Computed values

compound, space group, theory, G [GPa], Young's modulus [GPa]
natisite-type Li2VSiO5, -, r2SCAN, 67, 169
Zr16InC8Te7, "P-6m2, No. 187", r2SCAN, 94, 230
KBa7Sr7Gd(O2)16, "P1, No. 1", r2SCAN, 32, 85
ZnTiN2, "Pmc21, No. 26", r²SCAN+rVV10, 58, 155
Na23Ag(CN2)12, "Cm, No. 8", r2SCAN, 22, 58
Zn2SnS4, I-4, r2SCAN, 26, 65
Ni6SiTe2, "I4mm, No. 107", r²SCAN+rVV10, 50, 134
Ti2BN, "R-3m, No. 166", r2SCAN, 162, 393
Mn3V3O8, "P1, No. 1", r2SCAN, 46, 127
ordered In0.5Ga0.5N, "C2, No. 5", r2SCAN, 77, 200
DyCu4Ag, F-43m, r2SCAN, 43, 116
RuPt, "P4/nmm, No. 129", r2SCAN, 146, 377